| Compound | System | Theory | Remark | IE of occupied level 7, numbered from the top with degenerate levels merged [eV] | IE of occupied level 8, numbered from the top with degenerate levels merged [eV] | IE of occupied level 9, numbered from the top with degenerate levels merged [eV] | IE of occupied level 10, numbered from the top with degenerate levels merged [eV] | IE of occupied level 11, numbered from the top with degenerate levels merged [eV] | IE of occupied level 12, numbered from the top with degenerate levels merged [eV] |
|---|---|---|---|---|---|---|---|---|---|
| gaseous InH(OtBu) | name: (tert-butoxo)hydridoindium | G0W0@ωB97X-D3(BJ)//ωB97X-D3(BJ) | not checked against measurements | 12.3 | 13.1 | 13.5 | 14.0 | 15.3 | 15.6 |